crystal & symmetry & case & functional & lattice constant a [Å] & lattice constant b [Å] & lattice constant c [Å] & density [g/cm³] & mean distance to the nearest neighbour [Å] & shortest distance from Fe to its first shell of neighbours [Å] \\
\hline
Co$_{2}$Fe$_{2}$Mn$_{3}$ & Fmmm, #69 & external pressure of 3 GPa & r2SCAN & 2.956 & 4.155 & 28.53 & 7.474 & 2.446 & 2.399 \\